compound & symmetry & system & method & result & measured \\
\hline
Au$_3$Sb & Pmmn, no. 59 & - & DFT-r2SCAN & reflectance at a wavelength of 450 nm 68 %; reflectance at a wavelength of 550 nm 73 %; reflectance at a wavelength of 633 nm 75 %; reflectance at a wavelength of 650 nm 75 % & - \\
Ag$_2$AuLa$_3$ & Cmmm, no. 65 & - & DFT-r2SCAN & DOS at E$_F$ with SOC 0.76 per eV per atom & - \\
Ag$_2$HgNpO$_6$ & P-1, no. 2 & - & DFT-r2SCAN & enthalpy of formation -1.3 eV per atom & - \\
Y2Ni4CuSb3 & P-4m2 & - & DFT-r2SCAN & avg. Bader charge (Y) 1.74 e; avg. Bader charge (Ni) -0.47 e; avg. Bader charge (Cu) -0.21 e; avg. Bader charge (Sb) -0.46 e & - \\
HInK & R-3m, no. 166 & - & r²SCAN+rVV10 & interband ε$_2$ at 0.5 eV 9.2; interband ε$_2$ at 0.75 eV 6.3; interband ε$_2$ at 1 eV 5.3; interband ε$_2$ at 1.25 eV 6.9; interband ε$_2$ at 1.5 eV 9.2; interband ε$_2$ at 2 eV 11 & - \\
LaSBr & P21/c & - & r²SCAN+rVV10 & energy spacing of the two uppermost valence bands 0.00 eV & - \\
SrMo2O2(P2O7)2 & P21/c & - & r²SCAN+U & principal component of the electric field gradient at the strontium site -7.74 ×10²¹ V/m²; EFG asymmetry parameter η at the Sr site 0.75; absolute value of eQV_zz/h at the strontium nucleus 57.1 MHz; highest nuclear quadrupole resonance frequency of strontium 9.07 MHz; principal component of the electric field gradient at the molybdenum site 2.15 ×10²¹ V/m²; EFG asymmetry parameter η at the Mo site 0.84 & - \\
Y2MgZn4Ga3 & P-4m2 & - & DFT-r2SCAN & unscreened Drude plasma energy 4.72 eV; minimum unscreened plasma energy over polarizations 4.07 eV; lowest plasmon frequency 13.57 eV; solar absorptance of an opaque sample 41 %; visible light transmittance of a 10 nm film 22 %; hyperbolic spectral bandwidth Δ(ħω) 0.00 eV & - \\
pyrochlore O$_7$Sn$_2$Tm$_2$ & - & Sn-119 Mossbauer data & DFT-r2SCAN & chemical isomer shift of tin relative to SnO$_2$ or CaSnO$_3$ 0.12 mm/s; quadrupole splitting (QS) at the Sn site -0.91 mm/s; principal component of the electric field gradient at the tin site 11.0 ×10²¹ V/m²; EFG asymmetry parameter η at the Sn site 0.00 & - \\
Cu$_3$Si & Pmmm, no. 47 & - & DFT-r2SCAN & lightness in the CIE L*a*b* color space 85; a* coordinate in CIELAB color space 0.00; yellowness (b*) 3; CIELAB chroma C* 3 & - \\
Ni & Fm-3m & - & DFT-r2SCAN & relative change in magnetic moment per unit volumetric strain, (dM/M)/(dV/V) 0.66; B 220 GPa & bulk modulus = 188 GPa (fcc, 0 K) \\
C$_{16}$H$_8$Fe$_3$N$_2$O$_8$S$_2$ & P-1, no. 2 & - & r²SCAN+rVV10 & E$_{hull}$ 297 meV/atom; energy of cohesion 5.39 eV per atom; D$_{calc}$ 2.00 g/cm3 & - \\
BaIn$_2$MgSn & Imm2, no. 44 & - & DFT-r2SCAN & enthalpy of formation -0.5 eV per atom & - \\
AlNi$_4$ & Imma, no. 74 & - & DFT-r2SCAN & mean Ni Bader volume 12.4 Å³; mean Al Bader volume 5.3 Å³ & - \\
F$_6$InV & P-31c, no. 163 & - & r²SCAN+U & linear pressure coefficient of E$_g$ -20.0 meV/GPa; calculated V(dE_g/dV) 0.76 eV; calculated hydrostatic deformation potential of the lowest direct gap (dE/d ln V) 0.39 eV; relative change in magnetic moment per unit volumetric strain, (dM/M)/(dV/V) 0.00; B 38.1 GPa & - \\
Au$_3$PbPd$_4$ & I4/mmm, no. 139 & - & DFT-r2SCAN & volume-normalized absorption cross section of a small nanosphere in water (400–700 nm) 20 μm²/μm³; volume-normalized absorption cross section of a small nanosphere in water (700–1350 nm) 4.8 μm²/μm³ & - \\